Calculated properties

When zinc incorporated on the molybdenum sublattice at the [1-10]-axis (112) symmetric tilt grain boundary of C11b-phase MoSi2 (solute coverage 1.22 atoms/nm²) is calculated with r2SCAN (remark: not checked against measurements), the segregation energy from the same sort of site in bulk MoSi2 (negative if bound) (most stable site) is -1.08 eV.